{"compound": "MnZrSi", "space_group": "No. 189", "method": "DFT-r2SCAN", "ΔEf [eV per atom]": -0.76}
{"compound": "Al2Hf3", "space_group": "No. 136", "method": "DFT-r2SCAN", "ΔEf [eV per atom]": -0.38}
{"compound": "Zr5Ir3", "space_group": "P63/mcm", "method": "DFT-r2SCAN", "ΔEf [eV per atom]": -0.81}
{"compound": "Nb2O5", "space_group": "No. 12", "method": "r2SCAN+rVV10", "ΔEf [eV per atom]": -2.89, "experiment": "Nb2O5 (phase not stated): formation enthalpy -1900 kJ/mol, or -2.813 eV/atom (298 K)"}
{"compound": "CsRbTeS2", "space_group": "Pmn21", "method": "r2SCAN+rVV10", "ΔEf [eV per atom]": -0.99}
{"compound": "Ti7Fe9Si2", "space_group": "R-3m", "method": "DFT-PBE", "ΔEf [eV per atom]": -0.46}
{"compound": "Mg3Li7Si2", "space_group": "No. 164", "method": "DFT-HSE06", "ΔEf [eV per atom]": -0.14}
{"compound": "YZnPSe", "space_group": "P63mc", "method": "r2SCAN+rVV10", "ΔEf [eV per atom]": -1.33}
{"compound": "IrAs3", "space_group": "No. 204", "method": "DFT-PBE", "ΔEf [eV per atom]": -0.42}
{"compound": "Be3Co2Hf", "space_group": "No. 191", "method": "DFT-PBE", "ΔEf [eV per atom]": -0.33}
{"compound": "C3H3S2I", "space_group": "P-1", "method": "r2SCAN+D4", "ΔEf [eV per atom]": 0.05}
{"compound": "LuRb2Cl5", "space_group": "No. 12", "method": "DFT-PBE", "ΔEf [eV per atom]": -2.19}
{"compound": "Tc2VTa", "space_group": "No. 225", "method": "DFT-r2SCAN", "ΔEf [eV per atom]": -0.47}
{"compound": "AgNa2Cl3", "space_group": "No. 139", "method": "r2SCAN+rVV10", "ΔEf [eV per atom]": -1.65}
{"compound": "MoCr3S6", "space_group": "No. 148", "method": "DFT-r2SCAN", "ΔEf [eV per atom]": -0.95}
{"compound": "WLiKO4", "space_group": "No. 173", "method": "DFT-PBE", "ΔEf [eV per atom]": -2.26}
{"compound": "MoO(PO4)", "space_group": "Cc", "method": "r2SCAN+U", "ΔEf [eV per atom]": -2.25}
{"compound": "TiNi3Li3O8", "space_group": "No. 12", "method": "r2SCAN+U", "ΔEf [eV per atom]": -1.85}
{"compound": "Mg2ScTaO6", "space_group": "R3", "method": "DFT-r2SCAN", "ΔEf [eV per atom]": -3.27}
{"compound": "LiInRh4O8", "space_group": "F-43m", "method": "DFT-r2SCAN", "ΔEf [eV per atom]": -1.21}
{"compound": "Au3Nb", "space_group": "No. 63", "method": "DFT-r2SCAN", "ΔEf [eV per atom]": -0.09}
{"compound": "RuFeVSi", "space_group": "No. 216", "method": "r2SCAN+rVV10", "ΔEf [eV per atom]": -0.47}
{"compound": "CdCs2F4", "space_group": "No. 139", "method": "r2SCAN+rVV10", "ΔEf [eV per atom]": -2.83}
{"compound": "Nb2Ta4N3", "space_group": "No. 12", "method": "DFT-r2SCAN", "ΔEf [eV per atom]": -1.04}